Simulation summary

When HCN(a) → CH(a) + N(a) on the Ru(0001) surface with a preadsorbed nitrogen density of 5.9 atoms/nm² (periodic surface cell of 1.02 square nanometres) is calculated with RPBE//rev-vdW-DF2 (remark: the barrier may be too high, as the path starts above the reactants' lowest state; any barrier to entering the layer is left out), the apparent activation barrier, referenced to the gas-phase reactant is 0.81 eV.